Calculated properties

According to PET-OMat-S (machine-learned potential), Na$_{2}$K$_{4}$PAs (space group No. 187) has an E$_{form}$ of -0.33 eV per atom.
According to DFT-r2SCAN, SnAg$_{2}$S$_{2}$Te (space group No. 36) has an E$_{form}$ of -0.26 eV per atom.
According to DFT-PBEsol, GaScN$_{2}$ (space group No. 10) has an E$_{form}$ of -1.10 eV per atom.
According to r2SCAN+SOC, V$_{4}$W$_{2}$C$_{5}$Si (space group No. 156) has an E$_{form}$ of -0.20 eV per atom.
At the DFT (LDA) level, Cu$_{5}$Ta (space group No. 123) (remark: doubtful: it includes the strain energy of another functional's geometry) shows an E$_{form}$ of 0.08 eV per atom.
At the rMS-RPBEl level, SnCuRhZr (space group No. 216) (remark: doubtful: it includes the strain energy of another functional's geometry) shows an E$_{form}$ of -0.60 eV per atom.
According to DFT-HSE06, Al$_{2}$Hf$_{4}$CF (space group No. 164) (remark: doubtful: it includes the strain energy of another functional's geometry) has an E$_{form}$ of -0.78 eV per atom.
According to DFT-r2SCAN, Al$_{8}$As$_{5}$Sb$_{3}$ (space group No. 160) has an E$_{form}$ of -0.46 eV per atom.
According to SCAN, AlAgTa$_{2}$ (space group No. 139) has an E$_{form}$ of -0.03 eV per atom.
At the DFT-r2SCAN level, K4ZnSb2 (space group R-3m) shows an E$_{form}$ of -0.56 eV per atom.
At the DFT-r2SCAN level, Zn$_{3}$Mg$_{2}$S$_{2}$Se$_{3}$ (space group No. 160) shows an E$_{form}$ of -1.14 eV per atom.
According to rev-vdW-DF2, La$_{2}$CaSiN (space group No. 123) (remark: doubtful: it includes the strain energy of another functional's geometry) has an E$_{form}$ of -0.87 eV per atom.